Compound	Space group	Theory	Remark	Calculated energy range of the band gap covered by surface states [eV]	Calculated energy by which filled surface states extend into the bandgap [eV]	Calculated energy depth to which empty surface states extend into the bandgap [eV]
orthorhombic ZnBe2Se3	Imm2, #44	a search for surface states (r2SCAN+rVV10)	may differ on a face or cut of like energy	0.21	0.00	0.21